Q: What does r2SCAN+U fit to orders, mean field give for paramontroseite vanadium(IV) oxide?
A: The mean-field estimate of the Curie point from Jij fitted to spin-configuration energies is 134 K.

Q: What does G0W0@HSE06 give for NaCaAs (P-62m) (start: HSE06)?
A: The min. Eg^dir (G0W0, HSE06 start) is 2.09 eV and the smallest vertical gap relative to the band gap Eg, both from HSE06-based G₀W₀ is 0.00 eV.

Task: estimate the r2SCAN+U result for Mn2LiAsO6 (P1) (element: Li).
Answer: energy above hull after full Li removal 91 meV/atom

Q: What does PBE give for Be(HCO2)2 (I-42d)?
A: The magnetic moment per atom is 0.0 μ_B/atom.

Q: What does r²SCAN give for Gd2CuAgGe2 (Pmn21)?
A: The mean atomic volume is 20 Å³ per atom.

Q: What does r2SCAN+U give for GaAl2CrO6 (R3)?
A: The largest atomic magnetic moment is 2.40 μB and the FM stabilisation energy against the most favourable competing order is -71.9 meV per magnetic atom.

Task: estimate the HSE06 result for LiCaSb (P63/mmc).
Answer: computed minimum direct band gap 1.71 eV

Task: estimate the r²SCAN result for RhIrBe2 (Fm-3m).
Answer: mean atomic volume 11 Å³ per atom

Task: estimate the r2SCAN+rVV10 result for BaI2 (P-3m1).
Answer: magnetic moment per atom 0.0 μ_B/atom

Task: estimate the r2SCAN+rVV10 result for NbRb2Cl6 (I4/mmm).
Answer: largest atomic magnetic moment 0.61 μB, μ_0M_s 0.00 T and FM stabilisation energy against the most favourable competing order -4 meV per magnetic atom

Q: What does r2SCAN+rVV10 give for 1T-MnO2 (P-3m1)?
A: The magnetic moment per atom is 0.0 μ_B/atom.

Q: What does r²SCAN give for RuCsO3 (P-6m2)?
A: The mean atomic volume is 18 Å³ per atom.